Computed values

Compound & Space group & Case & Theory & Remark & Result \\
\hline
AuSn2Sb & R-3m & (11-20) surface, 8.4 Å film & HSE06 & doubtful: it includes the strain energy of another functional's geometry & surface energy 0.47 J/m2 \\
Ca₂CdI₆ & P3̄1m & - & r2SCAN+D3(BJ) & - & lattice constant a 7.620 Å; lattice constant c 7.012 Å \\